crystal  space group  system  functional  E_strained − E_unstrained [meV per atom]  average in-plane stress (σ_xx + σ_yy)/2 (tensile > 0) [GPa]
Br2 Cl4 Hf3  #156  -2.25% biaxial strain parallel to (0001), zero out-of-plane strain  PET-OMat-S+D3(BJ) (machine-learned potential)  11.18  -3.971